| Formula | Space group | Theory | Density of states within about 0.4 eV of the Fermi energy [states/eV per atom] |
|---|---|---|---|
| monoclinic PdPtSi | C2/m | PBE | 0.335 |
| trigonal GaIrTh | P31m | r2SCAN | 0.593 |